First-principles data

Crystal & Symmetry & System & measured & Functional & Remark & Result \\
\hline
cubic BaTiO$_3$ & Pm$\bar{3}$m & at 4 GPa & BaTiO3 (Pm-3m) at ambient pressure: band gap = 3.41 eV (thermal gap from high-temperature equilibrium conductivity (above 600 C), conductivity minimum vs PO2) & revPBE & - & calculated direct band gap 1.914 eV \\
CeNi2Ga2 & I4/mmm & - & - & WC & doubtful & maximum local spin moment 0.427 μB \\
GaBP$_2$ & R3m & under biaxial strain of -0.8% in the (0001) plane & - & PBE & - & out-of-plane strain ε$_⊥$ for the (0001) orientation 0.266 % \\
K2NiF4-type Ca$_2$SiO$_4$ & I4/mmm & under biaxial strain of +1% in the (110) plane & - & r2SCAN & - & calculated energy band gap 4.84 eV \\
MnZnS$_2$ & Cm & under biaxial strain of -1% in the (010) plane & - & LDA & - & maximum local spin moment 3.778 μB \\
HfCu3O4 & P2/m & at 1.5 GPa & - & PBEsol & - & electronic density of states near the Fermi level (within about 0.2 eV) 0.416 states/eV per atom; degree of spin polarisation around E$_F$ -58.68 %; maximum local spin moment 0.482 μB \\
Sb & P63/mmc & - & Sb (A7, R-3m): shear modulus = 20.7 GPa; Sb (R-3m): Young's modulus = 78 GPa (293 K), longitudinal speed of sound = 3.4 km/s; Sb (α-As type, R-3m): Poisson's ratio = 0.25, transverse speed of sound = 1800 m/s & LDA & - & G$_{VRH}$ 20.51 GPa; Young's modulus (Voigt–Reuss–Hill average) 55.15 GPa; energy relative to the R$\bar{3}$m phase 157.0 meV per atom; Poisson's ratio (Voigt–Reuss–Hill average) 0.344; longitudinal wave velocity of the polycrystalline aggregate 3.522 km/s; aggregate shear-wave velocity V$_S$ 1.716 km/s \\
V$_2$Mo$_2$O$_{11}$ & R$\bar{3}$m & uniaxial strain ∥ [0001]: -1.5% & - & PBE+D3(BJ) & - & electron effective mass m* 0.65 m_0 \\